First-principles data

Pd6BBi2 in Fm-3m, cubic was studied in r²SCAN, where its lattice constant a equals 8.425 Å, its density equals 11.86 g/cm³, its mean distance to the nearest neighbour equals 2.308 Å and its shortest distance between two atoms equals 2.117 Å.

A (100)-oriented surface of Mn4Co3Ni intermetallic in I4/mmm, tetragonal (4.0 Å thin film) was studied in HSE06, where its net magnetic moment equals 2.88 μB/atom.

Within PBEsol+DMFT, substitutional Mg on the Pt site in Cu3Au-type VPt3 (with 4.17% magnesium) is found to have a largest lasting moment of a d shell in the paramagnet of 1.410 μB and a largest instantaneous moment of a d shell of 2.240 μB.

A 2D sheet of Mo2SeS3 in Pm, monoclinic (3-layer-thick film) was studied in rev-vdW-DF2 (remark: doubtful), where its electron affinity equals 5.11 eV.

Within r²SCAN, neutral Ni on the Co site in CoNi3 intermetallic in P-6m2, hexagonal (36-atom simulation cell, Ni-rich chemical potentials) is found to have a formation energy of 0.23 eV.

A neutral Si monovacancy (site 4 of 6) in Ge4Si3 in Cm, monoclinic (42-atom simulation cell, Ge-rich chemical potentials) was studied in PET-OMAD-S (machine-learned potential) (remark: doubtful: a label or description may not fit the structure that was computed), where its formation energy equals 2.39 eV.

Within PBEsol, lead tin sulfide (Pb3SnS4) in Pmm2, orthorhombic is found to have a lattice constant a of 5.862 Å, a lattice constant b of 8.302 Å and a lattice constant c of 4.145 Å.

Within rMS-RPBEl, a (11-20)-oriented surface of BaNiSn2 intermetallic in R-3m, rhombohedral (8.7 Å thin film) (remark: doubtful) is found to have a density of states within about 0.2 eV of the Fermi level of 0.638 states/eV per atom.

A 2D sheet of AsSeCl in P63mc, hexagonal (3-layer-thick film) was studied in HISS, where its computed band gap equals 0.00 eV.

Ir substituting for Mn in MnCo2Ge in Fm-3m (12.5% Ir) was studied in r²SCAN, where its density of states within about 0.4 eV of the Fermi level equals 0.351 states/eV per atom, its spin polarisation near the Fermi level equals 37.33 %, its net spin moment of the cell equals 41.91 μB and its largest spin moment on one atom equals 3.377 μB.

Within r²SCAN, neutral Ge on the Si site (next to 1 Ge, 1 Mo, 4 Si and 4 W) in WMo3Ge5Si3 in P4mm, tetragonal (supercell of 48 atoms) is found to have a density of states within about 0.4 eV of the Fermi level of 0.165 states/eV per atom.

A (11-20)-oriented surface of RuNi3Cu2 intermetallic in P3m1, trigonal (6.3 Å thin film) was studied in HSE06, where its net magnetic moment equals 0.55 μB/atom.